At the r2SCAN level, Al on the Cd site in alpha-cadmium diphosphide (1-in-8 replacement) shows a lattice parameter along the a axis of 9.763 Å, a b lattice parameter of 5.398 Å, a c-axis lattice parameter of 5.235 Å, a mean distance between the dopant and its 4 nearest neighbours of 2.422 Å and a volumetric strain based on volume per atom of -1.724 %.
At the r2SCAN level, Na on the Sn site in columbite-type tin dioxide (1-in-8 replacement) shows a lattice parameter along the a axis of 4.703 Å, a b lattice parameter of 5.917 Å, a c-axis lattice parameter of 5.299 Å, a mean distance between the dopant and its 6 nearest neighbours of 2.246 Å and a volumetric strain based on volume per atom of 3.578 %.
At the r2SCAN level, Ga on the Si site (next to 2 Ge and 2 Si) in Sn5Ge3Si4 in Pm (1-in-8 replacement) shows a lattice parameter along the a axis of 7.391 Å, a b lattice parameter of 4.143 Å, a c-axis lattice parameter of 10.41 Å, a mean distance between the dopant and its 4 nearest neighbours of 2.462 Å and a volumetric strain based on volume per atom of 0.377 %.
According to r2SCAN, P on the Te site in SnGa4Sb2Te in I-42m (1-in-4 replacement) has a lattice parameter along the a axis of 6.096 Å, a c-axis lattice parameter of 12.31 Å, a mean distance between the dopant and its 4 nearest neighbours of 2.424 Å and a volumetric strain based on volume per atom of -2.773 %.
At the PBEsol level, Ga2Se2Te in Cc shows a lattice parameter along the a axis of 11.82 Å, a b lattice parameter of 6.989 Å and a c-axis lattice parameter of 7.625 Å.
According to r2SCAN, Au4Pd4Hf in I4/mmm has a lattice parameter along the a axis of 8.725 Å, a c-axis lattice parameter of 3.899 Å, a crystal density of 15.58 g/cm3, a mean nearest-neighbour distance of 2.797 Å and a shortest interatomic distance of 2.782 Å.
According to r2SCAN, In on the Pb site (site 1 of 2) in Pb2ScNaO6 in R3 (1-in-6 replacement) has a lattice parameter along the a axis of 5.570 Å, a c-axis lattice parameter of 14.78 Å, a mean distance between the dopant and its 6 nearest neighbours of 2.177 Å and a volumetric strain based on volume per atom of -0.326 %.
At the PBEsol level, lithium superoxide in P21/c shows a lattice parameter along the a axis of 4.584 Å, a b lattice parameter of 4.753 Å and a c-axis lattice parameter of 6.444 Å.
According to r2SCAN, Pt2Ag3 in P42/m has a lattice parameter along the a axis of 6.369 Å, a c-axis lattice parameter of 4.034 Å, a crystal density of 14.48 g/cm3, a mean nearest-neighbour distance of 2.778 Å and a shortest interatomic distance of 2.709 Å.
At the r2SCAN level, vanadium on the Pd site (site 1 of 2) in TiAl3-type Pd3Ta (1-in-27 replacement) shows a lattice parameter along the a axis of 3.897 Å, a c-axis lattice parameter of 8.000 Å, a mean distance between the dopant and its 12 nearest neighbours of 2.765 Å and a volumetric strain based on volume per atom of 0.030 %.
According to r2SCAN, Sb on the Te site (site 1 of 2) in In2Li2STe3 in C2 (1-in-12 replacement) has a lattice parameter along the a axis of 13.47 Å, a b lattice parameter of 6.420 Å, a c-axis lattice parameter of 6.233 Å, a mean distance between the dopant and its 4 nearest neighbours of 2.860 Å and a volumetric strain based on volume per atom of 0.112 %.
According to PBEsol, NiPt5 in Cmmm has a lattice parameter along the a axis of 3.855 Å, a b lattice parameter of 11.57 Å, a c-axis lattice parameter of 3.860 Å, a crystal density of 19.95 g/cm3, a mean nearest-neighbour distance of 2.691 Å and a shortest interatomic distance of 2.682 Å.
According to r2SCAN, Nb on the Ta site in Ir6Ta2B in Fm-3m (1-in-8 replacement) has a lattice parameter along the a axis of 7.995 Å, a mean distance between the dopant and its 12 nearest neighbours of 2.833 Å and a volumetric strain based on volume per atom of 0.004 %.
At the r2SCAN+D3(BJ) level, As on the Se site in Cu2CaSb2O4Se2 in P-1 (1-in-8 replacement) shows a lattice parameter along the a axis of 3.723 Å, a b lattice parameter of 3.723 Å, a c-axis lattice parameter of 13.06 Å, a mean distance between the dopant and its 4 nearest neighbours of 2.400 Å and a volumetric strain based on volume per atom of -0.026 %.
According to PBEsol, Zn2Mg7Ca3 in C2/m has a lattice parameter along the a axis of 10.49 Å, a b lattice parameter of 6.059 Å and a c-axis lattice parameter of 10.02 Å.
According to r2SCAN, C on the N site (site 5 of 8) in CrMo5W2N8 in P3m1 (4.17% C substitution) has a lattice parameter along the a axis of 2.829 Å, a c-axis lattice parameter of 22.62 Å, a mean distance between the dopant and its 6 nearest neighbours of 2.153 Å and a volumetric strain based on volume per atom of 0.151 %.